Simulation summary

Within r2SCAN+rVV10, orthorhombic RuRhAl intermetallic (Cmcm) is found to have an average volume per atom of 13.7 Å3/atom.

NaBiHf2O6 (Imm2) (+2% uniaxial strain along [001]) was studied in HISS+SOC, where its theoretical Eg (direct) equals 4.893 eV, its strain-induced change in total energy equals 2.722 meV per atom and its uniaxial stress (tension positive) equals 3.382 GPa.

Within DFT-PBEsol, SrIrZn (P-6m2) is found to have a lowest zone-centre optic mode frequency (negative when imaginary) of 106.5 1/cm, a phonon contribution to the basal-plane electrical resistivity at 300 K of 5.797 uOhm cm, a c-axis ρe-ph at 300 K of 28.49 uOhm cm, an electron-phonon coupling strength λ of 0.136 and a mean free path of electrons at 300 K of 22.71 nm.

ZrCu2Ni2Ga (Imm2) (+0.5% biaxial strain in the (001) plane) was studied in HSE12, where its electronic density of states near the Fermi level (within about 0.2 eV) equals 0.448 states/eV per atom, its strain-induced change in total energy equals 0.496 meV per atom and its average in-plane stress (tensile positive) equals 1.024 GPa.

Within DFT-HSE06, tetragonal Ni₂Cu₂Sn intermetallic (I4mm) is found to have an electronic density of states near the Fermi level (within about 0.2 eV) of 0.360 states/eV per atom, an elastic stiffness c11 of 124.8 GPa, an elastic stiffness c12 of 141.5 GPa, an elastic stiffness c13 of 129.8 GPa, an elastic stiffness c33 of 169.9 GPa and an elastic stiffness c44 of 55.98 GPa.

tetragonal Rb₂SeCl₄I₂ (I4/mmm) was studied in DFT-PBEsol, where its highest phonon frequency at q = 0 for the cell used in the calculation equals 263.1 1/cm.

Within DFT-r2SCAN, GaAl3N4 (P3m1) (+0.75% uniaxial strain along [0001]) is found to have a strain-induced change in total energy of 0.662 meV per atom and a uniaxial stress (tension positive) of 2.683 GPa.

Within DFT (LDA), cubic Ir₃Rh intermetallic (Pm3̄m) is found to have a lowest zone-centre optic mode frequency (negative when imaginary) of 143.6 1/cm.